{"compound": "wz-Al₀.₆₇Sc₀.₃₃N with a cation-site Lu concentration of 12.5%", "system": "0 GPa, Al₂₆Sc₁₆Lu₆N₄₈ quasirandom supercell, single configuration, one polar domain", "method": "r2SCAN+rVV10", "clamped-ion piezoelectric constant e33 [C/m²]": -0.46, "internal-strain part of the piezoelectric constant e33 [C/m²]": 3.43, "clamped-ion elastic constant C33 [GPa]": 339}
{"compound": "ferroelectric orthorhombic (Pca2_1) Hf₀.₅Zr₀.₅O₂ with 3.12% uncompensated oxygen vacancies (per O site)", "system": "fully relaxed (zero stress), one Hf₁₆Zr₁₆O₆₂ SQS realization, single ferroelectric domain, Voigt axes 1 ∥ long lattice vector and 3 ∥ P counted from fluorite", "method": "r2SCAN+rVV10", "clamped-ion piezoelectric constant e33 [C/m²]": 0.65, "internal-strain part of the piezoelectric constant e33 [C/m²]": -2.49, "clamped-ion elastic constant C33 [GPa]": 420}
{"compound": "wurtzite AlN with Zn on 6.25% of the cation sites and Mo on 2.08% of the cation sites", "system": "stress-free, one quasi-random Al44Zn3MoN48 cell, single domain", "method": "r2SCAN+rVV10", "clamped-ion piezoelectric constant e33 [C/m²]": -0.48, "internal-strain part of the piezoelectric constant e33 [C/m²]": 2.03, "clamped-ion elastic constant C33 [GPa]": 461}
{"compound": "polar orthorhombic (Pca21) Hf₀.₅Zr₀.₅O₂ with Ti on 6.25% of the cation sites", "system": "biaxially strained (0%) (001) film, one Hf₁₅Zr₁₅Ti₂O₆₄ special quasi-random supercell, monodomain state, direction 1 the long axis and direction 3 the polar axis, with P measured from fluorite", "method": "r2SCAN+rVV10", "clamped-ion piezoelectric constant e33 [C/m²]": 0.65, "internal-strain part of the piezoelectric constant e33 [C/m²]": -2.47, "clamped-ion elastic constant C33 [GPa]": 440}
{"compound": "Zn-Si co-doped wurtzite GaN with 16.7% Zn and 16.7% Si on the cation sites", "system": "0 GPa, Ga₃₂Zn₈Si₈N₄₈ quasirandom supercell, single configuration, one polar domain", "method": "r2SCAN+rVV10", "clamped-ion piezoelectric constant e33 [C/m²]": -0.84, "internal-strain part of the piezoelectric constant e33 [C/m²]": 1.58, "clamped-ion elastic constant C33 [GPa]": 483}
{"compound": "polar orthorhombic (Pca21) Hf₀.₂₅Zr₀.₇₅O₂ with Ba on 6.25% of the cation sites and compensating vacancies on 3.12% of the O sites", "system": "fully relaxed (zero stress), one Zr₂₃Hf₇Ba₂O₆₂ SQS realization, single ferroelectric domain, Voigt axes 1 ∥ long lattice vector and 3 ∥ P counted from fluorite", "method": "r2SCAN+rVV10", "clamped-ion piezoelectric constant e33 [C/m²]": 0.55, "internal-strain part of the piezoelectric constant e33 [C/m²]": -2.20, "clamped-ion elastic constant C33 [GPa]": 398}
{"compound": "wz-BeO with a cation-site Zn concentration of 33.3%", "system": "0 GPa, Be₃₂Zn₁₆O₄₈ quasirandom supercell, single configuration, one polar domain", "method": "r2SCAN+rVV10", "clamped-ion piezoelectric constant e33 [C/m²]": -0.60, "internal-strain part of the piezoelectric constant e33 [C/m²]": 1.28, "clamped-ion elastic constant C33 [GPa]": 439}
{"compound": "wz-Al₀.₆₇Sc₀.₃₃N with a cation-site B concentration of 8.33%", "system": "(0001) growth plane, 0% biaxial strain, one quasi-random Al₂₈Sc₁₆B₄N₄₈ simulation cell, free of domain walls", "method": "r2SCAN+rVV10", "clamped-ion piezoelectric constant e33 [C/m²]": -0.44, "internal-strain part of the piezoelectric constant e33 [C/m²]": 2.59, "clamped-ion elastic constant C33 [GPa]": 374}